Compound; Space group; Case; Functional; Result
LuCuNI; P3m1; -; PBEsol; volume 20 Å³ per atom
Ga₅As₂Sb₃; Imm2, #44; -; r²SCAN; volume 26 Å³ per atom
NbVO₅; Cc, #9; neutral copper interstitial (Cuᵢ), 28-atom supercell; r²SCAN; "net spin moment of the cell 1 μB; largest spin moment on one atom 0.612 μB"
(110) beta-molybdenum digermanide surface; -; thickness t = 7.1 Å; PBEsol; density of states within about 0.2 eV of the Fermi level 0.772 states/eV per atom
(112̄0) ScNbCo₂Sb₂ surface; R3m, #160; thickness t = 8.3 Å; LDA; "mean distance to the nearest neighbour 2.434 Å; distance between the film's outermost nuclei 6.659 Å; shortest distance between two atoms 2.309 Å"
(112̄0) GaAl₃As₃Bi surface; R3m, #160; thickness t = 10.3 Å; r²SCAN; calculated smallest direct gap 1.064 eV
InGaNAs; P3m1; (11-20) surface, 7.5 Å film; PBEsol; electron affinity 4.5 eV
In₃Al₃Sb₃PAs₂; Cm, #8; -; mBJ; calculated band gap 0.6 eV
ScAlN₂; C2/m, #12; -; PBE; static dielectric constant 51
alpha-stannous oxide; -; 2D slab, thickness of 2 layers; PBE+D3(BJ); cleavage energy 0.6 J/m²
(100) PtGe₄ surface; P4/nbm, #125; thickness t = 12.0 Å; PBEsol; work function 4.6 eV
(112̄0) AgAl surface; R3̄m, #166; thickness t = 8.9 Å; EAM (force field); surface energy 1.1 J/m²